DFT-r2SCAN predicts that the (001) surface of Fe2Co (space group Fmmm) (5.9 Å film) has a net magnetization of 2.48 Bohr magnetons per atom.

HISS predicts that Pd2GdSi2 (space group Fmmm, orthorhombic) has a net magnetization of 1.43 Bohr magnetons per atom.

WC gives the (110) surface of FeNi2 (space group I4/mmm) (7.0 Å film) a net magnetization of 1.36 Bohr magnetons per atom.

DFT-HSE06 gives Ag2BaFeV2O8 (space group P-3m1) a net magnetization of 0.29 Bohr magnetons per atom.

DFT-HSE06 predicts that PtCo8Ni2 (space group C2/m, monoclinic) (remark: doubtful: the run may have ended in a false, metastable or unconverged electronic or spin state) has a net magnetization of 1.62 Bohr magnetons per atom.

DFT-r2SCAN gives AgNiF2 (space group R-3m, rhombohedral) a net magnetization of 0.48 Bohr magnetons per atom.

DFT-PBEsol predicts that GaGd3O (space group Pm-3m, cubic) has a net magnetization of 4.22 Bohr magnetons per atom.

mBEEF gives PuRu (space group Pm-3m) (remark: doubtful) a net magnetization of 2.20 Bohr magnetons per atom.